DFT results

- TiMo3Se8 in No. 187, neutral H in an interstitial position (H_i), 36 atoms per supercell: r2SCAN+D3(BJ) DOS near E_F (about ±0.4 eV) 0.206 states/eV per atom